Simulation summary

When orthorhombic Br$_{2}$Pb is calculated with vdW-DF-C09, the calculated bandgap is 3.02 eV. In experiments on it, the band gap is 4.23 eV (from exciton spectrum).
When PtSe$_{4}$Zr [C2/m] is calculated with r2SCAN+rVV10 (remark: doubtful: the gap is so narrow that the bands may be crossed or inverted), the calculated bandgap is 0.11 eV.